Simulation summary

## Pd5Au4Ag2 in P-1
EAM (force field) results
remark: without LO-TO splitting
highest zone-center phonon frequency: 179 cm⁻¹

## Fr2Na3I5 in C2/m
PBEsol results
remark: without LO-TO splitting
highest zone-center phonon frequency: 155 cm⁻¹